monoclinic hafnia, complex of the Hf vacancy and the O vacancy, charge -3, spin 1/2, on the O site with 3 Hf at a mean 2.08 Å, about C1 symmetry, nucleus: O with 2 Hf at 1.93 Å, 3.74 Å from the atom with the most spin / HSE06 / l = 1 component of the spin population in the atom's PAW sphere 0.005 electrons
alpha-aluminum oxide, complex of a N dopant on an O site and a N dopant on an O site, charge -1, spin 1/2, about C1 symmetry, nucleus: O with 4 Al at 1.86 to 1.99 Å, 2.74 Å from the atom with the most spin / HSE06 / l = 1 component of the spin population in the atom's PAW sphere 0.018 electrons
quartz (silicon dioxide) (space group P3221), complex of the O self-interstitial and the O self-interstitial, charge 0, spin 1, about C1 symmetry, nucleus: O with 2 Si at 1.62 to 1.63 Å, 3.48 Å from the atom with the most spin / HSE06 / l = 1 component of the spin population in the atom's PAW sphere 0.010 electrons
beta-silicon nitride, complex of the Si vacancy and O at an interstitial site, charge -3, spin 1/2, about Cs symmetry, nucleus: N with 1 O at 1.33 Å and 2 Si at 1.75 Å, 1.33 Å from the atom with the most spin / HSE06 / l = 1 component of the spin population in the atom's PAW sphere 0.168 electrons
HfSiO4 (hafnium orthosilicate) (space group I41/amd), complex of a N dopant on an O site and the O vacancy, charge +2, spin 1/2, about Cs symmetry, nucleus: O with 1 Si at 1.63 Å and 2 Hf at 2.09 to 2.35 Å, 2.91 Å from the atom with the most spin, mean of 2 alike / HSE06 / l = 1 component of the spin population in the atom's PAW sphere 0.011 electrons
InGaZnO4 (space group P2/m), Mg on Zn's site next to a vacancy of Zn, Ga and Zn ordered in rows, charge -1, spin 1/2, about C1 symmetry, nucleus: O with 1 Ga at 1.89 Å and 1 Zn at 1.99 Å, with the most spin / HSE06 (remark: this charge is never the stable one) / l = 1 component of the spin population in the atom's PAW sphere 0.685 electrons
HfZrO4 (HZO) (space group Pc), N at an interstitial site, polar orthorhombic phase, Hf and Zr in alternate (001) planes, charge +2, spin 1/2, about C1 symmetry, nucleus: O with 2 Hf at 2.14 to 2.30 Å, 2 Zr at 2.20 to 2.21 Å and 1 N at 2.36 Å, 2.36 Å from the atom with the most spin / HSE06 / l = 1 component of the spin population in the atom's PAW sphere 0.028 electrons
wurtzite AlN (space group P63mc), N on Al's site, charge -3, spin 1/2, about C1 symmetry, nucleus: N with 1 N at 1.34 Å and 2 Al at 1.79 to 1.97 Å, part of the defect and with the most spin / HSE06 / l = 1 component of the spin population in the atom's PAW sphere 0.293 electrons
monoclinic zirconium dioxide, Sn dopant on a Zr site, charge +1, spin 1/2, about C1 symmetry, nucleus: O with 1 Sn at 2.17 Å and 2 Zr at 2.22 to 2.27 Å, with the most spin / HSE06 / l = 1 component of the spin population in the atom's PAW sphere 0.657 electrons
sinoite (disilicon dinitride oxide), complex of O on the N site and the Si vacancy, charge -2, spin 1/2, about C1 symmetry, nucleus: N with 2 Si at 1.66 Å, with the most spin / HSE06 / l = 1 component of the spin population in the atom's PAW sphere 0.452 electrons
monoclinic gallium(III) oxide, Ga self-interstitial, charge +2, spin 1/2, about Cs symmetry, nucleus: O with 4 Ga at 1.90 to 2.12 Å, 1.9 Å from the atom with the most spin, mean of 2 alike / HSE06 (remark: this charge is never the stable one) / l = 1 component of the spin population in the atom's PAW sphere 0.047 electrons
rock-salt magnesia, complex of the Mg vacancy and H at an interstitial site, charge +1, spin 1, about Cs symmetry, nucleus: O with 5 Mg at 2.12 to 2.23 Å, 2.96 Å from the atom with the most spin / HSE06 (remark: HSE06, which gave the structure, may spread the hole too far) / l = 1 component of the spin population in the atom's PAW sphere 0.578 electrons